When Al(C₂H₅)₂F* → Al(C₂H₅)F* + C₂H₅* on Al-terminated NiAl(100) is calculated with harmonic transition-state theory on optB88-vdW//rev-vdW-DF2 (remark: the same calculation in rev-vdW-DF2 missed its lab check on barriers; no saddle, as the path falls straight to the products), the base-10 logarithm of the forward reaction rate constant in s⁻¹ at 200 °C is 13.0, the base-10 logarithm of the forward reaction rate constant in s⁻¹ at 300 °C is 13.1, the base-10 logarithm of the forward reaction rate constant in s⁻¹ at 400 °C is 13.1, the log10 kb (s⁻¹ per site, unit coverages) at 300 °C is 7.0 and the log10 of the reactive uptake coefficient per gas-surface collision at T = 300 °C is 0.0.
When K on Ni's site in Ni2Al3 (space group P-3m1) is calculated with r²SCAN, the Bader charge on K is 0.46 e, the K magnetic moment is 0 Bohr magnetons, the defect relaxation volume is 23.0 Å3, the minimum K-Al distance is 2.42 Å and the minimum K-Ni distance is 3.05 Å.
We ran rev-vdW-DF2 on an ordered monolayer of the aminosilane C8H21NSi (O-H* + R-SiMe2(NMe2) → O-SiMe2R* + HNMe2, R = butyl) on hydroxylated α-Al₂O₃(1-102) with 4.1 terminal and 4.1 bridging OH per nm² (Γ = 2.05 molecules nm⁻², 1/cell) (remark: this kind of calculation missed its lab check) and found that its SAM thickness (uncoated surface's top atom to molecules' top atom, H atoms excluded) is 4.0 Å.
When the gas-phase protolysis W(CH3)6 + CH3OH → W(CH3O)(CH3)5 + CH4 is calculated with ωB97M-V//ωB97X-D3(BJ) (remark: this method missed its lab check on activation energies), the ΔH‡ (298 K, singlet path, vs. separated reactants) is 38.8 kJ mol⁻¹.
When Al(C₂H₅)₃* → Al(C₂H₅)₂* + C₂H₅* on N(CH₃)₂-precovered (3.4 nm⁻²) Al/Sc-terminated Al₃Sc(111) (slab cell with a surface area of 1.16 nm²) is calculated with rev-vdW-DF2 (remark: the layer rearranges into a higher form than its reference, and a lower one may exist), the stretched Al-C bond length in the TS geometry (bond breaking) is 2.45 Å, the imaginary frequency of the transition state (magnitude, rigid slab) is 148 1/cm, the Bader charge on the adsorbate in the transition state (net) is -0.73 e and the ΔE_ZPE‡ for the forward reaction is 0.03 eV.
We ran r²SCAN with semicore states on an O atom (bonded to 2 Ga and 1 Zn at 1.81 to 2.00 Å) (the higher in coupling of 2 such) in amorphous oxide of Ga and Zn in the atomic ratio 5:1 (quenched sample no. 8, free of defects) (remark: such values missed their lab check; a learned potential made the glass) and found that its ¹⁷O QCC (C_Q) is 6.15 MHz.
We ran HSE06 ΔSCF on r²SCAN geometries on an In atom (neighbours O at 2.01, 2.07, 2.12, 2.17 and 2.40 Å; nearest metal In at 2.93 Å; 2.29 Å from the defect) at an O vacancy (charge +2; the missing O was bonded to 3 In; nearest metals In at 2.3 Å, In at 2.3 Å, In at 2.4 Å, Zn at 3.1 Å and In at 3.6 Å) in amorphous oxide of In and Zn in the atomic ratio 2:1 (remark: not checked against measurements; a learned potential made the glass; without the cell's charged background, about 0.2 eV higher per unit of positive charge) and found that its In 3d binding energy relative to the average for indium in the defect-free film is 0.17 eV.
When the ligand transfer F* + SiCl2(CH3)2 → Cl* + SiFCl(CH3)2, which hands Cl to a top Sc atom (originally bonded to 6 F) on ScF₃ (100) facet at its site of sixfold coordination (1.62 nm² slab cell) is calculated with HSE06-D3(BJ)//r²SCAN+rVV10 (remark: r2SCAN+rVV10 missed its lab check on barriers; a lower path may exist; other bonds change too; the barrier may be largely the molecule's release from another site; the saddle covers only part of the step), the E(TS) − E(adsorbed state) is 0.45 eV, the transition-state energy vs. reactants at infinite separation is -0.53 eV and the reverse reaction barrier with the products still adsorbed is 0.74 eV.
When the reaction RhH(CO)4* + H* → Rh(CO)4* + H2* on Rh(111) precovered with 9.9 H per nm² (1.01 nm² cell) is calculated with harmonic transition-state theory on rev-vdW-DF2 (remark: this method missed its lab check on clean surfaces' barriers; an adsorbed state may be short-lived; it may split as it lands; the path may rise further; only an estimate, as no saddle converged; may be too fast, as any rise to the separated fragments isn't counted), the base-10 logarithm of the per-site forward rate constant in s⁻¹ at 200 °C and unit coverages is 7.3, the base-10 logarithm of the per-site forward rate constant in s⁻¹ at 300 °C and unit coverages is 8.5 and the base-10 logarithm of the per-site forward rate constant in s⁻¹ at 400 °C and unit coverages is 9.4.
We ran r²SCAN on a free-standing 1.17 nm thick (110) film of Nb (space group Im-3m) (5 atomic layers, with 6.4 F atoms/nm² adsorbed in an ordered layer on the top face, 300 K, current along [001]) (remark: not checked against measurements) and found that its ballistic conductance per unit width is 21.4 G₀/nm, its ballistic conductance per unit cross-sectional area is 1.41 ×10¹⁵ S/m², its area-normalized ballistic conductance relative to bulk is 0.740, its electrical conductivity normalized to the bulk value for the same constant relaxation time is 0.612 and its ballistic conductance normalised by that of the bare film for the same transport direction is 0.857.
We ran HSE06 ΔSCF on r²SCAN+rVV10 geometries on a surface N atom (bonded to 2 H and Ga, and to Mo of the adsorbate; 0.1 Å above the adsorbate-free surface's top heavy atom) beside intact adsorbed MoO2Cl2 on GaN(10-10), with one NH2 on each top Ga and one H on each top N (coverage 1.01 per nm²) (remark: its lab check passed, but had no case like this) and found that its N 1s BE (vs. E_vac of the adsorbate-free surface, one-point calibration to experiment) is 402.39 eV and its N 1s core-level shift with respect to the substrate line is 1.21 eV.
We ran r²SCAN+rVV10 on the reaction Y-O + NH3 → Y-NH2 + H-O of one molecule with one Y-O bond in amorphous Y2O3 (at one 2.19 Å bond picked for a low transition state, with the attacked Y bonded to 6 O, and the leaving O to 3 Y at angles of 113° and 124° to the bond) (remark: this method missed its lab check on reaction energies; a learned potential made the glass; other bonds change too; the search is unsure in glasses with a metal; the attacked bond doesn't fully break; includes a lasting rearrangement of the glass) and found that its product-state energy with the free molecule plus empty glass as the zero of energy (negative = more stable) is -0.45 eV.
We ran LAK on r²SCAN geometries on an In atom (bonded to 5 O; 3.79 Å from the defect) at interstitial H (charge -1; as H on metal; nearest metals Ga at 1.6 Å, In at 2.1 Å, Ga at 3.0 Å, Ga at 3.1 Å and Ga at 3.4 Å) in amorphous oxide of In and Ga in the atomic ratio 2:1 (remark: such values missed their lab check, which had only other elements; a learned potential made the glass; usually not the lowest form at this charge; the sign means little, as η is near 1) and found that its indium-115 quadrupolar coupling C_Q is -323 MHz.
When Ti_Hf–Hᵢ in HfO₂ (space group Pca2₁, no. 29) (charge -3, spin 1, about C1 symmetry, nucleus: Hf with 7 O at 2.06 to 2.23 Å, 3.37 Å from the atom with the most spin) is calculated with HSE (remark: hardly checked against measurements for such a metal; the electron may be partly the host's own; the isotropic part lacks core polarization), the A_iso(¹⁷⁷Hf) is 3.11 MHz and the axial part (A∥ − A_iso)/2 of the ¹⁷⁷Hf hyperfine tensor is 0.11 MHz.
We ran r²SCAN on H migration in bulk fcc Ir (remark: this method missed its lab check) and found that its relative stability of substitutional H (energy above the lowest-energy H state there) is 0.68 eV and its E(H_i) − E(most stable H state there) is 0.00 eV.
We ran r²SCAN+rVV10 on barium-doped ZrO₂ in the polar Pca2_1 phase, Ba on 6.25% of cation sites with compensating V_O on 3.12% of O sites ((111) film, 0% biaxial strain, Zr₃₀Ba₂O₆₂ SQS cell, homogeneous polarization switching via the tetragonal phase) (remark: not checked against measurements; the tetragonal structure is distorted; the reversed state isn't stable) and found that its barrier to reach the tetragonal phase is 35.9 meV per formula unit.
We ran optB86b-vdW on r²SCAN geometries on Li_Al in AuAl₂ (space group Fm-3m, no. 225) (element-rich limits at μi = μi(pure element) or where a vacancy formation energy reaches zero, other compounds neglected) (remark: not checked against measurements) and found that its defect formation energy of dissolved Li, Au-rich chemical potentials, bulk Li reference is -0.60 eV and its defect formation energy of dissolved Li, Al-rich chemical potentials, bulk Li reference is 0.06 eV.
We ran r²SCAN+rVV10 on the reaction WF5* → WF4* + F* (further dissociation; following WF6 → WF5* + F*; the grafted W is bonded to five Co of the surface) on Co(0001) surface, no adsorbates or surface termination groups (in-plane supercell area 0.84 nm²) and found that its net charge of the reacting Co atom from Bader analysis of the transition state is -0.34 e, its net charge of the reacting W atom from Bader analysis of the transition state is 2.40 e and its net charge of the reacting F atom from Bader analysis of the transition state is -0.72 e.
We ran DD-RSH-CAM on Bᵢ in ordered Mg₀.₁₂₅Zn₀.₈₇₅Se (space group F-43m, no. 216) (ordered alloy) (remark: a lower state may be missing; the guest may have taken a host atom's site; this method missed its lab check) and found that its highest stable charge state is 3 e.
We ran ωB97M-V/SMD//B3LYP-D4 on the aqueous cleavage of the Si-H bond of Si-H at a corner of a ten-atom cage cut from silicon and capped with H, as on a (111) face (a cluster model of silicon) by NH2O⁻ (3 additional explicit H₂O, etchant at 1 mol L⁻¹, alternative pathway (associative) rather than the lowest found) (remark: this method missed its lab check) and found that its maximum Gibbs energy rise from the reactants or any minimum to a later transition state at 25 °C is 112.5 kJ mol⁻¹.
When a-Ir₅₄Ta₃₆N₁₀ (quenched from the liquid, stationary atoms) is calculated with LDA + Kubo-Greenwood on PBEsol geometries (remark: the same calculation in r2SCAN missed its lab check on glasses; a learned potential made the glass), the residual electrical resistivity is 186 μΩ-cm.
When a free-standing (0001) film of 4 cation layers cut from hexagonal (P-3m1) La2O3 (indexed on a 3.9 × 3.9 × 6.1 Å cell, 2×2 cell, with 1 H2O taken up on each face per 53 Å² cell) is calculated with one-shot HSE06 on r²SCAN+rVV10 orbitals and geometries (remark: not checked against measurements; it may have no barrier to the lower form; sensitive to the arrangement of H; only metastable), the ionisation potential shift relative to the clean slab (measured from the bulk valence band maximum, averaged over the two faces) is -0.61 eV.
We ran ωB97M-V/SMD//B3LYP-D4 on hydrolysis of the Ge–Si bond in the SiGe cluster model GeH₂(SiH₃)-SiH₃ by H2O in aqueous solution (direct reaction in pure water with no adduct, 2 more waters included explicitly, alternative to the lowest route found) (remark: this method missed its lab check; ωB97M-V's barriers for Ge and SiGe are far above those from measured etch rates) and found that its maximum Gibbs energy rise from the reactants or any minimum to a later transition state at 25 °C is 211.6 kJ mol⁻¹.
We ran HISS on Y_Zr–Hᵢ in ordered Hf₀.₅Zr₀.₅O₂ (space group Pc, no. 7) (M_tot = 1 μ_B at q = -1, M_tot = 0 μ_B at q = -2, metastable state at q = -1) (remark: one charge is never the lowest (negative U)) and found that its offset ΔQ of the potential energy curve minima for charge states -1 and -2 is 5.02 amu^½ Å and its largest atomic displacement between the -1 and -2 charge states is 0.57 Å.